Crystal	Space group	System	Functional	Total magnetic moment per atom [μB per atom]
tetragonal Ba<sub>2</sub>MnReSb<sub>4</sub>	I-4m2	+0.75% uniaxial strain along [110]	DFT-PBE	0.33